[DD-RSH-CAM] 1T-HfS2 (P-3m1, No. 164), molybdenum at the hafnium position (Mo_Hf): r_min(Mo–S), charge state q = +2 = 2.25 Å, Δr(Mo) from the lattice site, q = +2 = 0.43 Å, r_min(Mo–S), charge state q = +1 = 2.22 Å, Δr(Mo) from the lattice site, q = +1 = 0.31 Å, r_min(Mo–S), charge state q = 0 = 2.44 Å, Δr(Mo) from the lattice site, q = 0 = 0.01 Å